Crystal, Symmetry, Functional, Density of states N(E) averaged over approximately E_F ± 0.4 eV [states/eV per atom]
Nb2TiSnS8, P-1, MN15-L, 0.422